Calculated properties

Within r2SCAN+rVV10, the reaction TiCl4 → TiCl3* + Cl* on amorphous Al2O3 with 7.2 OH per nm² (1.11 nm² cell) (remark: an unconfirmed saddle; one patch of a glass that a learned potential made; other bonds change too; the saddle may be that of another motion; the slab has a lower form) is found to have a Bader charge of the reacting Al atom at the transition state of 2.58 e, a Bader charge of the reacting O atom at the transition state of -1.58 e, a Bader charge of the reacting Ti atom at the transition state of 2.17 e and a Bader charge of the reacting Cl atom at the transition state of -0.83 e. Within r2SCAN+rVV10, the ligand transfer F* + SiHCl(CH3)2 → Cl* + SiHF(CH3)2, which hands Cl to a top Al atom (originally bonded to 4 F and 2 O) on amorphous AlOF (1.39 nm² cell) (remark: one site of one small amorphous model; the starting site has a lower form) is found to have a Bader charge of the reacting Al atom at the transition state of 2.62 e, a Bader charge of the reacting F atom at the transition state of -0.91 e, a Bader charge of the reacting Si atom at the transition state of 2.91 e and a Bader charge of the reacting Cl atom at the transition state of -0.79 e. The etch step *AlCl2 + Cl2(g) → *AlCl2-Cl + Cl (on 1 Al and 1 N) (Cl2 splitting its Cl-Cl bond; once the site has reacted with 2 Cl2) on clean AlN(10-10) (cell area 0.93 nm²) was studied in r2SCAN+rVV10 (remark: the saddle covers only a later part of the step), where its Bader charge of the reacting Al atom at the transition state equals 2.49 e and its Bader charge of the reacting N atom at the transition state equals -1.61 e. Within r2SCAN+rVV10, the reaction Cl* + AlMe2* → AlMe2Cl (ligand's removal by a reducing agent's fragment; following AlMe2Cl → AlMe2* + Cl*; the grafted Al is bonded to three Ir of the surface) on clean iridium (111) surface (surface supercell of 1.02 nm²) is found to have a Bader charge of the reacting Al atom at the transition state of 2.27 e, a Bader charge of the reacting C atom at the transition state of -0.39 e and a Bader charge of the reacting Cl atom at the transition state of -0.51 e. Within r2SCAN+rVV10, the reaction AlMe2(OiPr) → AlMe(OiPr)* + Me* (AlMe2(OiPr) = isopropoxodimethylaluminium) at a full inhibitor layer of acetylacetone (enol) (bound by Hacac → C5H7O2* + ½ H2; 2.5 per nm²), less one molecule per cell, on clean (0001) surface of ruthenium (supercell area of 1.57 nm²) is found to have a Bader charge of the reacting Al atom at the transition state of 2.48 e and a Bader charge of the reacting C atom at the transition state of -0.71 e. Within r2SCAN+rVV10, the reaction O-AlEt2* + H2O → O-AlEt(OH)* + C2H6 (co-reactant's ligand exchange; following O-H* + AlEt3 → O-AlEt2* + C2H6; the grafted Al is bonded to one O and one OH of the surface) on amorphous InGaZnO₄ with 6.9 OH/nm² (surface supercell of 1.16 nm²) (remark: one patch of a glass that a learned potential made; the reference surface relaxed to a lower form) is found to have a Bader charge of the reacting Al atom at the transition state of 2.48 e and a Bader charge of the reacting C atom at the transition state of -0.59 e. The reaction O-AlEt2* + H2O → O-AlEt(OH)* + C2H6 (co-reactant's ligand exchange; following O-H* + AlEt3 → O-AlEt2* + C2H6; the grafted Al is bonded to one O and one OH of the surface) on α-cristobalite SiO₂(101) with 4.9 single Si-OH groups per nm² (surface supercell of 1.63 nm²) was studied in r2SCAN+rVV10, where its Bader charge of the reacting Al atom at the transition state equals 2.49 e and its Bader charge of the reacting C atom at the transition state equals -0.62 e. The etch step *AlF2 + *F → AlF3(g) (the Al is an adatom, and takes F from the terrace) on NiAl(110) with a terrace F coverage of 4.3 nm⁻² (cell area 0.92 nm²) was studied in r2SCAN+rVV10 (remark: the saddle may be that of another motion), where its Bader charge of the reacting Al atom at the transition state equals 2.21 e and its Bader charge of the reacting F atom at the transition state equals -0.89 e. The reaction N-H* + AlMe3 → N-AlMe2* + CH4 (AlMe3 = trimethylaluminium) on NH₂/NH-terminated amorphous Si₃N₄ (4.3 NH₂/nm², 4.3 NH/nm²) (supercell area of 1.16 nm²) was studied in r2SCAN+rVV10 (remark: one patch of a glass that a learned potential made; the slab has a lower form), where its Bader charge of the reacting Al atom at the transition state equals 2.43 e and its Bader charge of the reacting C atom at the transition state equals -0.61 e. Within r2SCAN+rVV10, the reaction AlEt3 → AlEt2* + Et* (AlEt3 = triethylaluminium) at a full inhibitor layer of (dimethylamino)trimethylsilane (bound by SiMe3(NMe2) → SiC5H14N* + ½ H2; 2.0 per nm²), less one molecule per cell, on bare W(110) (1.48 nm² cell) is found to have a Bader charge of the reacting Al atom at the transition state of 1.94 e and a Bader charge of the reacting C atom at the transition state of -0.36 e. Within r2SCAN+rVV10, the reaction AlCl3 → AlCl2* + Cl* (dissociative adsorption) on bare Rh(111) (0.99 nm² cell) (remark: r2SCAN+rVV10's magnetism here may be an artefact) is found to have a Bader charge of the reacting Al atom at the transition state of 2.31 e and a Bader charge of the reacting Cl atom at the transition state of -0.57 e. The reaction AlMe3 → AlMe2* + Me* (dissociative adsorption) on clean copper (111) surface (surface supercell of 0.88 nm²) was studied in r2SCAN+rVV10, where its Bader charge of the reacting Al atom at the transition state equals 2.11 e and its Bader charge of the reacting C atom at the transition state equals -0.39 e.